DFT results

DFT (LDA) run on Co2Ag3Cu11 (space group P3m1) finished: density of states within about 0.4 eV of the Fermi energy = 0.510 states/eV per atom, spin polarisation in the vicinity of the Fermi level = -36.97 %, highest spin magnetic moment among all atomic sites = 1.518 Bohr magnetons
DFT-PBE run on PbCdSeTe (space group R3m), keeping the PbHgSeTe lattice finished: calculated direct band gap = 0.835 eV
HSE06@PBE run on InCl (indium(I) chloride), atomically thin sheet finished: E_vac − E_CBM = 2.25 eV
DFT-PBE run on VMoTe4 (space group P-6m2) finished: calculated bandgap energy = 0.00 eV
DFT-PBE run on Li2CdSiO4 (space group C2221), uniaxial strain ∥ [001]: +1.5% finished: a-axis lattice constant = 7.456 Å, lattice parameter b = 8.041 Å, lattice constant c = 6.485 Å, D_calc = 3.731 g/cm^3, nearest-neighbor distance averaged over all atoms = 1.803 Å, d_min(Cd–first shell) = 2.171 Å
WC run on TiNbO4 (space group I-4m2), +0.8% uniaxial strain along [110] finished: density of states within about 0.2 eV of the Fermi energy = 0.636 states/eV per atom, spin polarisation in the vicinity of the Fermi level = 43.12 %, highest spin magnetic moment among all atomic sites = 0.332 Bohr magnetons, total energy per atom referenced to zero strain = 0.476 meV/atom, uniaxial stress σ (positive in tension) = 1.046 GPa
DFT-PBEsol run on Ti4PdPt3Sn4 (space group P-43m) (remark: doubtful) finished: static ε_r = 26.0
DFT-PBEsol run on Ti2NbN3 (space group P-3m1), (0001) plane strained biaxially by +2.4% finished: a-axis lattice constant = 3.080 Å, lattice constant c = 7.285 Å, D_calc = 6.399 g/cm^3, nearest-neighbor distance averaged over all atoms = 2.139 Å, d_min(N–first shell) = 2.124 Å, maximum distance from N to its first-shell neighbors = 2.194 Å
DFT-r2SCAN run on SrCaNb2O6 (space group Imm2) finished: mean atomic volume = 12.8 Å³ per atom
PBE+D3(BJ) run on WMo3Te8 (space group Pm), uniaxial strain ∥ [010]: +0.5% finished: calculated bandgap energy = 0.00 eV
mBJ run on Sn3SiO8 (space group C2/m) finished: calculated direct band gap = 2.832 eV
DFT-r2SCAN run on YNbCS (space group R3m) finished: mean atomic volume = 15.9 Å³ per atom